formula	symmetry	system	functional	remark	result
amorphous phase of In-Ga-Zn-O with 1:1:4 cation stoichiometry	-	O atom (bonded to 1 Ga and 3 Zn; to 1 In, 1 Ga and 2 Zn without the defect; 3.07 Å from the defect) at interstitial H (charge -1; as a hydroxyl; nearest metals Zn at 2.2 Å, Zn at 2.3 Å, In at 2.5 Å, Zn at 2.7 Å and Zn at 2.9 Å)	LAK on r2SCAN geometries	such values missed their lab check; a learned potential made the glass; metals trap two of the electrons, and in HSE06 such forms are almost never as stable as charge +1; includes a lasting rearrangement of the glass; the sign means little, as η is near 1	quadrupole coupling C_Q of ¹⁷O -2.68 MHz
pair of neutral Fe and Re atoms in vacuum	-	lowest electronic state found, positive when Re carries the partial positive charge	scalar-relativistic r2SCAN	-	dipole moment (0.7 Å apart) -0.05 D; dipole moment (0.8 Å apart) -0.01 D; dipole moment (0.9 Å apart) 0.07 D; dipole moment (1 Å apart) -0.28 D; dipole moment (1.1 Å apart) 0.06 D; dipole moment (1.2 Å apart) 0.07 D
ferroelectric orthorhombic (Pca2_1) Hf0.5Zr0.5O2(111) sandwiched between short-circuited Au(111) electrodes	-	fcc gold strained onto a cation-ordered film of 6 cation planes, sharp-interface monodomain model, polarization relative to the cubic CaF₂-type structure, first plane at the tail of the polarization vector	r2SCAN+rVV10	not checked against measurements; the electrode is strained by up to 7.2%; an electrode reconstructed	mean cation Bader charge in cation plane 1 2.64 e; mean cation Bader charge in cation plane 2 2.68 e; mean cation Bader charge in cation plane 3 2.68 e; mean cation Bader charge in cation plane 4 2.68 e; mean cation Bader charge in cation plane 5 2.68 e; mean cation Bader charge in cation plane 6 2.62 e
45.6 O/nm² at the interface of two hcp Ru(0001) crystals	-	from bottom to top, no twist between close-packed directions	r2SCAN + Landauer transport	this method missed its lab check on sharp joins of pure metals; an idealized interface; a lower structure may exist	specific resistance of one spin channel alone (spin up) 13.5 fΩ m²; specific resistance of one spin channel alone (spin down) 9.53 fΩ m²
gaseous GaF3(NHMe2)	-	name: (dimethylamine)trifluorogallium	ωB97M-V//ωB97X-D3(BJ)	-	change in the cation's energy on relaxing from the neutral's geometry (the cation is in loosely held pieces) -2.28 eV
ScAl7N8	Cm	interstitial W, an ordered alloy, with the pure elements as reservoirs	HSE06	a lower state may be missing; an unsure finite-size correction; a hybrid suits this metal reservoir poorly; not checked against measurements	formation energy with Fermi level at valence band top (charge +6) -2.39 eV
cubic Mo	No. 229	substitutional Li atom	RPBE + defect scattering theory	-	residual resistivity in the dilute limit 4.09 μΩ cm per at.%
gallium-doped ZrO2 in the polar Pca2_1 phase, Ga on 12.5% of cation sites with compensating V_O on 3.12% of O sites	-	(111) film, εxx = εyy = +2%, single SQS cell (Zr28Ga4O62)	r2SCAN+rVV10	the polar phase is strongly distorted	volume per cation site 34.32 Å³; mean polar displacement of the anions from their fluorite sites 0.138 Å; mean in-plane stress (positive if tensile) 4.4 GPa
interstitial F in amorphous In-Ga-Zn-O with an In:Ga:Zn atomic ratio of 1:1:2	-	fluoride site at q = -1, bond lengths F–Zn 2.03 and 2.14 Å, F–In 2.20 Å, EF at the CBM, relative to ½F2	r²SCAN	a learned potential made the glass; not checked against measurements; one site in one model	formation energy (charge -1) -3.74 eV
one Ni atom on free-standing graphene with a single C vacancy under 4% biaxial tensile strain	-	-	HSE06+rVV10 on r2SCAN+rVV10 geometries	not checked against measurements; leaving the opening costs more	barrier to pass through the sheet from where it lands 1.15 eV
Ba5Ga5Sn	P-6m2	r2SCAN structure	LAK + Boltzmann transport with a constant relaxation time	the same calculation in r2SCAN missed its lab check on Hall coefficients for a constant mean free path; may not be converged	ordinary weak-field Hall coefficient at 295 K (negative if electron-like) (field along a) 8.16 ×10⁻¹⁰ m³/C; ordinary weak-field Hall coefficient at 295 K (negative if electron-like) (field along c) -10.1 ×10⁻¹⁰ m³/C; ordinary weak-field Hall coefficient at 295 K (negative if electron-like) (averaged over directions) 2.07 ×10⁻¹⁰ m³/C
clean Ir(111) surface	-	surface Ir atom (bonded to 9 Ir, and to C of the adsorbate; 0.1 Å above the adsorbate-free surface's top heavy atom; one of 2 alike) beside intact adsorbed CF2, θ = 0.98 nm⁻²	r2SCAN ΔSCF on r2SCAN+rVV10 geometries	its lab check passed, but had no case like this	core-level Ir 4f7/2 binding energy (from the Fermi level, calibrated to one measured line) 60.50 eV; core-level Ir 4f7/2 binding-energy shift (relative to the substrate's own line) -0.30 eV; initial-state part of the Ir 4f7/2 shift (relative to the substrate's own line) -0.43 eV; final-state (screening) part of the Ir 4f7/2 shift (relative to the substrate's own line) 0.13 eV
gas-phase dissociative electron attachment e⁻ + InMe2(NCO) → InMe2⁻ + NCO	-	-	B2GP-PLYP-D3(BJ)//ωB97X-D3(BJ)	not checked against measurements	thermochemical threshold energy at 0 K 3.07 eV
the gas-phase dissociative electron attachment e⁻ + Rh(EtCp)(cod) → Rh(cod)⁻ + EtCp	-	cod: 1,5-cyclooctadiene	r2SCAN-D4//ωB97X-D3(BJ)	not checked against measurements; a ground state's spin is unsure	thermochemical threshold energy at 0 K 3.77 eV
gaseous CuH2⁺	-	rearranged, cation of: copper dihydride	ωB97M-V//ωB97X-D3(BJ)	-	ground-state spin multiplicity 1
an O vacancy near the interface of amorphous Al2O3 on amorphous SiO2	-	0.6 Å into the amorphous Al2O3 from interface 1, at a site bonded to 1 Al + 1 Si	HSE06	one site in one model	net spin moment (charge state +2) 0.00 μB; shortest distance across the vacancy, Si-Al (charge state +2) 4.01 Å
initially bare Si(100), with buckled dimers (p(2×2)), after adsorbing 5.1 Br per nm²	-	1.18 nm² cell	r2SCAN+rVV10	-	mean Bader charge (added Br bonded to 1 Si) -0.68 e; mean Br-Si bond length (added Br bonded to 1 Si) 2.227 Å
gaseous Ga(O2CH)2⁻	-	singlet, rearranged, anion of: bis(formato)gallium	ωB97X-D3(BJ)	-	Hirshfeld charge on the Ga atom 0.12 e
amorphous InZnO_x (In/Zn = 2/1)	-	O atom (bonded to 3 In; 3.88 Å from the defect) at interstitial H (charge -1; as H on metal; nearest metals Zn at 1.6 Å, In at 2.1 Å, In at 3.1 Å, In at 3.6 Å and Zn at 3.6 Å)	r²SCAN	not checked against measurements; a learned potential made the glass; usually not the lowest form at this charge; without the cell's charged background, about 0.2 eV higher per unit of positive charge; with the core hole its sign may differ	initial-state O 1s binding-energy shift (relative to its element's mean in the defect-free film) -0.60 eV; initial-state O 1s binding-energy shift (relative to the same atom without the defect) -0.01 eV
wurtzite AlN	-	substitutional C on the Al site, 1×10²⁰ cm⁻³ neutral defects, each with 1 unpaired electron and carbon relaxed off-center	HSE06 (partly with r2SCAN force constants) + T-matrix and Boltzmann transport	the same calculation in r2SCAN missed its lab check; leaves out scattering by the defect's spin or reorientation	mean phonon-defect scattering rate (2 THz) 0.31 ns⁻¹; mean phonon-defect scattering rate (3 THz) 1.6 ns⁻¹; mean phonon-defect scattering rate (4 THz) 5.6 ns⁻¹; mean phonon-defect scattering rate (6 THz) 61 ns⁻¹; mean phonon-defect scattering rate (8 THz) 110 ns⁻¹; mean phonon-defect scattering rate (12 THz) 130 ns⁻¹
water attack on a Si(CH2SiH3)F2-CH2SiH3 cluster representing SiC or SiCO with Si–C bond rupture in aqueous medium	-	3 additional explicit water molecules, pure water, direct pathway without an adduct	LC-ωPBE-D3(BJ)/SMD//B3LYP-D4	this method missed its lab check; the change with temperature is unreliable	log10 of the Eyring rate per bond in s⁻¹ (80 °C, in pure water) -13.7; log10 of the Eyring rate per bond in s⁻¹ (160 °C, in pure water) -10.5
orthorhombic Ru2Si	No. 62	Ru-Si divacancy	r²SCAN	this method missed its lab check on diffusion in compounds; its lowest form is 2 × Ru vacancy plus Ru on Si's site; a lower path may exist; uses lower magnetic states in which it wasn't relaxed	saddle-point energy relative to the unreconstructed defect (along b) 1.55 eV; migration barrier (along c) 2.18 eV; activation energy of diffusion, formation plus migration (along c, stoichiometric crystal at 300 °C) 5.61 eV; migration barrier counted from the lowest metastable state on its path (along c) 1.78 eV; saddle-point energy relative to the unreconstructed defect (along c) 1.64 eV
pair of neutral Tc and Bi atoms in vacuum	-	lowest-energy electronic solution found, vs. two non-interacting atoms	scalar-relativistic PBE0	not checked against measurements; lacks spin-orbit coupling, which matters here	interaction energy (1.2 Å apart) 133.2 eV; interaction energy (1.3 Å apart) 88.72 eV; interaction energy (1.4 Å apart) 59.09 eV; interaction energy (1.5 Å apart) 39.35 eV; interaction energy (1.6 Å apart) 25.49 eV; interaction energy (1.8 Å apart) 9.515 eV
SiOCH, modeled as methylated amorphous SiO2 with 2.8 Si-CH3 and 1.4 OH per nm²	-	bis(ethylcyclopentadienyl)ruthenium adsorbed on a full inhibitor layer of 1,3-dimethylimidazol-2-ylidene (bound by IMe + H* → C5H9N2*; 0.7 per nm²), surface cell area 1.45 nm², p = 10 Pa	transition-state theory on ωB97M-V//r2SCAN+rVV10	not checked against measurements; one patch of a glass that a learned potential made; the slab may have a lower form; with estimated vibrations	log10 of the equilibrium fractional coverage by the intact molecule, ignoring reactions (250 °C) -5.8